compound & system & theory & remark & result \\
\hline
bare Mo(110) & reaction MoO2Cl2 → MoO2Cl2* (between the inhibitors) at a full inhibitor layer of butylamine (bound by BuNH2 → C4H10N* + ½ H2; 5.9 per nm²), less one molecule per cell,, 1.54 nm² cell & optB88-vdW//r2SCAN+rVV10 & not checked against measurements; the adsorbed precursor is ionized, so this holds only at about one per cell; the inhibitors move aside, over an unknown barrier; the top may be a constrained point on the way into the layer & activation barrier (from the adsorbed state) 1.33 eV \\
(111) surface of platinum carrying 3.7 F per nm² on the terrace & etch step *PtF3 + *F → PtF4(g) (the Pt is an adatom, and takes F from the terrace), surface area of 1.07 nm² per cell & r2SCAN+rVV10 & not checked against measurements; its electronic state is in doubt & activation barrier 0.65 eV; reverse barrier (from the adsorbed products) 0.65 eV \\
bare TiN(100) & reaction pyrrole → NC4H4* + H* (by N-H scission, with the H going to the surface's N), 1.16 nm² cell & optB88-vdW//r2SCAN+rVV10 & r2SCAN+rVV10 missed its lab check on barriers & activation barrier (from the adsorbed state) 0.65 eV; transition-state energy (relative to the separated reactants) -0.13 eV \\
a-Si$_{3}$N$_{4}$ surface bearing 4.3 NH$_{2}$ groups and 4.3 NH groups per nm² & reaction N-H* + HfCl4 → N-HfCl3* + HCl, A = 1.16 nm² per cell & ωB97M-V//r2SCAN+rVV10 & r2SCAN+rVV10 missed its lab check on barriers; its edge-sharing tetrahedra may be unusually reactive; one patch of a glass that a learned potential made; the slab has a lower form & activation barrier (from the adsorbed state) 0.97 eV; transition-state energy (relative to the separated reactants) -1.33 eV \\